Simulation summary

BaZrN2 (R-3m, No. 166)
functional: SevenNet-0 (machine-learned potential)
isotropic shear modulus μ (Hill approximation): 72.67 GPa
Young's modulus (Voigt–Reuss–Hill average): 184.7 GPa
stiffness matrix element C11: 239.7 GPa
stiffness matrix element C12: 92.67 GPa
stiffness matrix element C13: 68.50 GPa
stiffness matrix element C33: 268.1 GPa